First-principles data

Compound & Space group & System & Functional & Remark & Result \\
\hline
Ga$_3$Al$_2$BAs$_6$ & P3m1 & - & r2SCAN & - & lattice constant a 3.919 Å; lattice constant c 19.26 Å \\
Sc$_4$CoNi$_3$ & P4/mmm & - & r2SCAN & doubtful & volume 15.6 Å³ per atom \\
Na$_2$ZnSnS$_4$ & I-42m & - & HSE06 & - & electron effective mass 0.28 electron masses \\
VCo$_2$NiSi$_5$ & Imm2 & - & r2SCAN & - & lattice constant a 3.753 Å; lattice constant b 3.761 Å; lattice constant c 16.37 Å; density 5.287 g/cm³; mean distance to the nearest neighbour 2.299 Å; shortest distance between two atoms 2.279 Å \\
Ga$_6$P$_4$SbAs & C222 & neutral phosphorus on the gallium site (next to 4 P), 48-atom cell, from the pure elements & PBEsol & - & formation energy 2.49 eV \\
TiCoAl & Cmcm & neutral titanium on the aluminum site, 36-atom cell, from the pure elements & BEEF-vdW & doubtful: it includes the strain energy of another functional's geometry & formation energy 0.92 eV \\
Y$_4$SnSiS$_2$ & I-4m2 & - & vdW-DF2 & - & density of states within about 0.4 eV of the Fermi level 0.257 states/eV per atom; energy of mixing from Y2SiS and Y2SnS in the I41/amd structure 19.61 meV/atom \\
Ba$_2$PdZn$_4$Ge$_3$ & C222 & indium substituting for zinc (site 1 of 3), 1 in 12 & LDA & - & density of states within about 0.4 eV of the Fermi level 0.277 states/eV per atom \\
Ti$_2$PtPdIn$_2$ & P-6m2 & gallium substituting for indium (next to 3 Pd, 2 Pt and 6 Ti), 1 in 12 & r2SCAN & - & density of states within about 0.4 eV of the Fermi level 0.687 states/eV per atom \\
CaMnF$_6$ (100) & C2/m & 11.7 Å film & r2SCAN & - & calculated band gap 3.04 eV \\
Co$_2$PtNi$_2$ & R-3m & - & r2SCAN+rVV10 & - & magnetic moment 1.13 μB per atom \\
In$_2$AlAsSb$_2$ (100) & I-4m2 & 6.6 Å film & PBEsol & - & ionization energy 4.72 eV \\
YbNiC$_2$ & Amm2 & - & r2SCAN & 4f moments left out & density of states within about 0.4 eV of the Fermi level 0.134 states/eV per atom; largest spin moment on one atom 0.000 μB \\
YCuS$_2$ & P3m1 & - & PBEsol & - & elastic constant C13 52.59 GPa; elastic constant C33 156.7 GPa; elastic constant C44 26.30 GPa; Poisson's ratio (Hill average) 0.308; longitudinal speed of sound in a polycrystal 5.415 km/s; transverse speed of sound in a polycrystal 2.851 km/s \\
Y$_2$Mo$_2$O$_7$ & Fd-3m & calcium substituting for yttrium, 1 in 8 & HISS & - & net spin moment of the cell 15 μB; largest spin moment on one atom 1.339 μB \\
Cd$_3$S$_2$Te (010) & Imm2 & 12.8 Å film & LDA & - & ionization energy 5.40 eV \\